Task: estimate the r2SCAN result for GaN (P63mc) with Se on 2.78% of the N sites (1.2×10²¹ cm⁻³) (periodic array of neutral dopants, at the undoped r2SCAN lattice, no spin-orbit coupling) (remark: not checked against measurements).
Answer: doped-to-undoped band velocity ratio at the Fermi surface, corrected for supercell band folding 0.99, fraction of spectral weight remaining in the unfolded band at the Fermi surface (FS) 93 %, Se band character at E$_F$ 0.7 % and host band weight on the substitution site before doping (at the Fermi surface) 1.8 %

Task: estimate the HSE06 ΔSCF on r2SCAN+rVV10 geometries result for an F atom (in C2F3O2; bonded to C; accepting an H bond from O; one of 3 alike) of the adsorbed product of the step OH* + CF3COOH → O2CCF3* + H2O on hydroxylated α-Al2O3(0001), with 15.3 bridging OH per nm² (coverage 0.73 per nm²) (remark: not checked against measurements; the product may have lower forms).
Answer: F 1s XPS chemical shift referenced to the F atom bonded to C in the free CF$_3$COOH molecule -2.08 eV

Task: estimate the DD-r2SCAN result for an Ag dopant on a Si site in β-Si$_3$N$_4$ (in its lowest form at each charge) (remark: the supercell may bias an open shell's anisotropy; not checked against measurements).
Answer: linear strain dependence of the formation energy under in-plane biaxial tension on (001), defect charge -1, Fermi level pinned at the valence band edge -225 meV/%, minimum ∂E$_{form}$/∂ε over orientations, uniaxial tension along [100] with lateral relaxation, charge state -1, Fermi level at E$_v$ -101 meV/% and strain coefficient of the formation energy (tension positive) for uniaxial loading along [100] with free lateral relaxation, most positive over orientations, charge -1, Fermi level at E$_V$ -10 meV/%

Q: What does DD-RSH-CAM give for an interstitial Mn atom in ZnInGaO$_4$ (space group R3m) (remark: the guest may have taken a host atom's site; this charge state isn't settled)?
A: The minimum Mn–O interatomic distance in charge state +4 is 1.79 Å and the minimum Mn–O interatomic distance in charge state +3 is 1.85 Å.